Simulation summary

Crystal  Functional  Mean mobility of electrons over crystal directions at room temperature [cm²/(V s)]  Electron mobility in the ab plane at room temperature [cm²/(V s)]  Electron mobility parallel to c at room temperature [cm²/(V s)]  Mean electron mobility in the plane of strain at room temperature [cm²/(V s)]  μ_n (300 K, normal to strain plane) [cm²/(V s)]  Direction-averaged hole drift mobility at room temperature [cm²/(V s)]  measured
w-InN  PBEsol on HSE06 bands+SOC  4954  5181  4500  5181  4500  51.95  electron mobility = 3200 cm²/(V s) (wurtzite), electron mobility = 3200 cm²/(V s) (wurtzite, 298 K, low doping), electron mobility = 3100 cm²/(V s) (300 K, Hall mobility, relatively pure samples), hole mobility = 30 cm²/(V s) (wurtzite, 300 K)